First-principles data

Crystal	Symmetry	Theory	Remark	E_f [eV/atom]
V₃AlC₂	P6₃/mmc	r²SCAN	-	-0.65
K₂TeCl₄	I4/mmm	HSE06	-	-1.40
NbPS	Immm	PET-MAD-S 1.6 (machine-learned potential)	-	-0.97
CsLaS2O8	P-3m1	r²SCAN	-	-2.25
HfTa₂TiN₂	Pm	MS1	doubtful: it includes the strain energy of another functional's geometry	-1.09
MoPt₄	I4/m	HSE06	-	-0.31
Ga5B3As8	R3m	r²SCAN	-	-0.13
K₂SnHfTe₂Se₂	P2/m	PBEsol	-	-0.93
Rb₃KCu₄O₄	Imm2	PBEsol	-	-0.95
Pb₂CdSe₂Te	P3̄m1	LDA	-	-0.43
In₃AlP₃Sb	Cm	HSE06	doubtful: it includes the strain energy of another functional's geometry	-0.32
InAl₂Se₃	C2/m	r2SCAN+rVV10	-	-0.74